Computed values

- Fe2VO5 (space group P-1): r2SCAN+rVV10 V/N 10.1 Å³/atom
- Li2HgS2 (space group I4/mmm): PBEsol Debye velocity v_D 1.09 km/s, fastest elastic wave speed in any crystal direction 4.59 km/s, lowest elastic wave velocity along any direction 0.47 km/s, longitudinal acoustic impedance of the polycrystalline aggregate 10.2 MRayl, Cahill minimum thermal conductivity κ_min at 300 K 0.32 W/m-K
- CsAuO2 (space group I41/amd): DD-r2SCANH with spin-orbit coupling theoretical band gap E_g 5.14 eV
- Nd2HgO4 (space group C2/m): r2SCAN+rVV10 (remark: 4f moments left out) net magnetization 0.00 Bohr magnetons per atom